DFT results

When trigonal ordered Mg0.5Zn0.5S [P3m1, No. 156] (under biaxial strain of +2.4% in the (0001) plane) is calculated with PBEsol, the elastic strain energy is 7.676 meV per atom and the average in-plane stress (tensile positive) is 2.592 GPa.